compound  space group  case  theory  result
CaH$_2$S$_2$  P-3m1  constrained to the SrH$_2$S$_2$ lattice  vdW-DF  C$_{33}$ 15.41 GPa; C$_{44}$ 7.46 GPa; ν$_{VRH}$ 0.230
Ba5Mg6  P-6m2  -  HSE06  C$_{33}$ 35.60 GPa; C$_{44}$ 6.13 GPa; ν$_{VRH}$ 0.281; polycrystalline longitudinal sound velocity 3.007 km s⁻¹; S-wave velocity of the polycrystalline material 1.660 km s⁻¹; elastic Debye temperature θ$_D$ 159.8 K
Na$_2$KCl$_3$  P-3m1  -  PBEsol  C$_{33}$ 38.26 GPa; C$_{44}$ 17.32 GPa; ν$_{VRH}$ 0.266; polycrystalline longitudinal sound velocity 4.338 km s⁻¹; S-wave velocity of the polycrystalline material 2.449 km s⁻¹; elastic Debye temperature θ$_D$ 279.0 K
Bi$_2$Ba$_5$OSe  P4/mmm  -  HSE06  C$_{33}$ 64.44 GPa; C$_{44}$ 17.75 GPa; ν$_{VRH}$ 0.249; polycrystalline longitudinal sound velocity 3.264 km s⁻¹; S-wave velocity of the polycrystalline material 1.887 km s⁻¹; elastic Debye temperature θ$_D$ 185.6 K
Al$_4$NiRh$_2$  R-3m  -  PBEsol  C$_{33}$ 253.9 GPa; C$_{44}$ 71.97 GPa; ν$_{VRH}$ 0.296; polycrystalline longitudinal sound velocity 6.525 km s⁻¹; S-wave velocity of the polycrystalline material 3.511 km s⁻¹; elastic Debye temperature θ$_D$ 483.3 K
Bi$_2$Li$_2$O$_2$SSe  P4mm  -  rev-vdW-DF2  C$_{33}$ 86.30 GPa; C$_{44}$ 29.97 GPa; ν$_{VRH}$ 0.276; polycrystalline longitudinal sound velocity 4.067 km s⁻¹; S-wave velocity of the polycrystalline material 2.263 km s⁻¹; elastic Debye temperature θ$_D$ 291.0 K
double perovskite CuCs$_2$SbCl$_6$  -  -  r²SCAN  C$_{33}$ 42.28 GPa; C$_{44}$ 15.65 GPa; ν$_{VRH}$ 0.365; polycrystalline longitudinal sound velocity 3.498 km s⁻¹; S-wave velocity of the polycrystalline material 1.611 km s⁻¹; elastic Debye temperature θ$_D$ 177.9 K
AlRbAsH  P6$_3$mc  -  HSE06  C$_{33}$ 52.89 GPa; C$_{44}$ 21.92 GPa; ν$_{VRH}$ 0.227; polycrystalline longitudinal sound velocity 4.527 km s⁻¹; S-wave velocity of the polycrystalline material 2.691 km s⁻¹; elastic Debye temperature θ$_D$ 310.5 K
Cr3Te4  R-3  on the lattice of Mo3Te4  PBEsol  C$_{33}$ 30.07 GPa; C$_{44}$ 21.68 GPa; ν$_{VRH}$ 0.204; polycrystalline longitudinal sound velocity 2.366 km s⁻¹; S-wave velocity of the polycrystalline material 1.442 km s⁻¹; elastic Debye temperature θ$_D$ 162.8 K
Zr$_3$TiC$_2$Sn$_2$  P3m1  -  PBEsol  C$_{33}$ 249.2 GPa; C$_{44}$ 98.51 GPa; ν$_{VRH}$ 0.236; polycrystalline longitudinal sound velocity 6.000 km s⁻¹; S-wave velocity of the polycrystalline material 3.528 km s⁻¹; elastic Debye temperature θ$_D$ 454.4 K
GeS$_2$ (germanium disulfide)  P4$_2$/nmc  -  r²SCAN+D3(BJ)  C$_{33}$ 27.82 GPa; C$_{44}$ 11.97 GPa; ν$_{VRH}$ 0.261
Ni$_3$CoMgO$_8$  R-3m  -  r²SCAN  C$_{33}$ 124.6 GPa; C$_{44}$ 36.41 GPa; ν$_{VRH}$ 0.264; polycrystalline longitudinal sound velocity 6.464 km s⁻¹; S-wave velocity of the polycrystalline material 3.659 km s⁻¹; elastic Debye temperature θ$_D$ 562.1 K